Computed values

| crystal | system | method | result |
|---|---|---|---|
| gaseous Si2H5(NiPr2)⁺ | doublet, cation of: (diisopropylamino)disilane | ωB97X-D3(BJ) | minimum Hirshfeld spin population on a single CH group 0.03; max Hirshfeld ρ_spin on one CH group 0.04; N Hirshfeld spin population 0.64; Hirshfeld ρ_s(SiH₂ group) 0.07; Hirshfeld ρ_s(SiH₃ group) 0.06 |
| gaseous aniline⁺ | doublet, cation of: aniline | ωB97X-D3(BJ) | minimum Hirshfeld spin population on a single CH group -0.03; max Hirshfeld ρ_spin on one CH group 0.31 |